## α-AlF3(01-12) at its sixfold site, reaction Al* + 3 F* + 2 Al(CH3)3(g) → Al vacancy + 3 AlF(CH3)2(g) at a top Al atom (originally bonded to 6 F), 1.92 nm² cell
HSE06-D3(BJ)//r²SCAN+rVV10 results
remark: r2SCAN+rVV10 missed its lab check on which materials etch
overall reaction energy per atom removed: 4.76 eV

## fluorine-terminated m-HfO2(-111) with a F surface density of 18.3 nm⁻², reaction Hf* + 4 F* + 2 iPrOH(g) → Hf vacancy + HfF2(OiPr)2(g) + 2 HF(g) at a top Hf atom (originally bonded to 6 F; already out on the surface, 6.3 Å from its lattice site), rebuilt surface, 1.31 nm² simulation cell
rev-vdW-DF2//r²SCAN+rVV10 results
remark: r2SCAN+rVV10 missed its lab check on which materials etch; the surface has many rebuilt forms, and lower ones may exist; the surface is metastable, as it has a lower form
overall reaction energy per atom removed: 2.71 eV